Computed values

InGaZnO4 (space group P2/m), Li on Zn's site next to Mg on Zn's site, Ga and Zn ordered in rows, charge +1, spin 1, about Cs symmetry, nucleus: Mg with 5 O at 1.97 to 2.17 Å, part of the defect, 4.11 Å from the atom with the most spin by r2SCAN on HSE06 geometries → ²⁵Mg nuclear quadrupole coupling constant -2.09 MHz, net unpaired spin inside the atomic Voronoi polyhedron 0.000 electrons
beta-gallium oxide (space group C2/m), Mg–C defect pair (MgGa–CO), charge 0, spin 1/2, on the O site with 3 Ga at a mean 1.91 Å and the Ga site with 6 O at a mean 2.00 Å, about C1 symmetry, nucleus: Mg with 5 O at 1.98 to 2.10 Å, part of the defect, 2.74 Å from the atom with the most spin by r2SCAN on HSE06 geometries → ²⁵Mg nuclear quadrupole coupling constant 13.4 MHz, net unpaired spin inside the atomic Voronoi polyhedron 0.029 electrons
rock-salt magnesium oxide, Mn atom occupying a Mg lattice site (MnMg), charge +2, spin 3/2, about Oh symmetry, nucleus: Mg with 6 O at 2.06 to 2.13 Å, 3.0 Å from the atom with the most spin, mean of 12 alike by r2SCAN on HSE06 geometries → ²⁵Mg nuclear quadrupole coupling constant -2.03 MHz, net unpaired spin inside the atomic Voronoi polyhedron 0.002 electrons
4H-silicon carbide, C–Mg defect pair (C$_{i}$–Mg$_{Si}$), 4H polytype, charge +1, spin 1/2, on the quasi-cubic site of Si, about Cs symmetry, nucleus: Mg with 5 C at 1.89 to 2.11 Å and 3 Si at 2.32 to 2.55 Å, part of the defect, 1.91 Å from the atom with the most spin by DD-PBE0 on HSE06 geometries → ²⁵Mg nuclear quadrupole coupling constant -26.0 MHz, net unpaired spin inside the atomic Voronoi polyhedron 0.022 electrons
wurtzite aluminum nitride (space group P6$_{3}$mc), Mg–C defect pair (MgAl–CN), charge 0, spin 1, about Cs symmetry, nucleus: Mg with 3 N at 1.99 Å and 1 C at 2.24 Å, part of the defect, 2.24 Å from the atom with the most spin by DD-PBE0 on HSE06 geometries (remark: the ground state is unsure) → ²⁵Mg nuclear quadrupole coupling constant 20.2 MHz, net unpaired spin inside the atomic Voronoi polyhedron 0.061 electrons
hexagonal boron nitride, Mg–Mg defect pair (MgB–MgB), at the measured lattice, charge -1, spin 1/2, about C1 symmetry, nucleus: Mg with 4 N at 1.92 to 2.27 Å, part of the defect, 1.92 Å from the atom with the most spin by HSE06 hybrid DFT (remark: this charge is never the stable one; the sign means little, as η is near 1) → ²⁵Mg nuclear quadrupole coupling constant 11.1 MHz, asymmetry parameter of the electric-field-gradient (EFG) tensor 0.96
wurtzite gallium nitride (space group P6$_{3}$mc), Zn–Mg defect pair (ZnGa–MgGa), charge 0, spin 1, about Cs symmetry, nucleus: Mg with 4 N at 2.02 to 2.09 Å, part of the defect, 2.09 Å from the atom with the most spin by PBEsol on HSE06 geometries (remark: probably depends on the cell's size; not a gapped ground state in this method) → ²⁵Mg nuclear quadrupole coupling constant 5.86 MHz, net unpaired spin inside the atomic Voronoi polyhedron 0.012 electrons
alpha-Al2O3 (space group R-3c), Mg on Al's site next to Zn on Al's site, charge +1, spin 3/2, about C1 symmetry, nucleus: Mg with 6 O at 1.93 to 2.33 Å, part of the defect, 2.33 Å from the atom with the most spin by HSE06 hybrid DFT → ²⁵Mg nuclear quadrupole coupling constant 12.3 MHz, asymmetry parameter of the electric-field-gradient (EFG) tensor 0.11, net unpaired spin inside the atomic Voronoi polyhedron 0.005 electrons, s-orbital spin population in the atom's PAW sphere -0.001 electrons, N$_{d}$↑ − N$_{d}$↓ in the atom's PAW sphere 0.002 electrons